OH-terminated amorphous SiO₂ (4.1 OH nm⁻²), Mo(CO)6 adsorbed on a full inhibitor layer of bis(dimethylamino)dimethylsilane (bound by SiMe2(NMe2)2 + H* → SiC4H12N* + C2H7N; 2.1 per nm²), less one molecule per cell,, 1.45 nm² cell
functional: r²SCAN+rVV10
remark: not checked against measurements; one patch of a glass that a learned potential made; the reference layer relaxed to a lower form; the slab has a lower form
molecular adsorption energy (negative if bound): -0.59 eV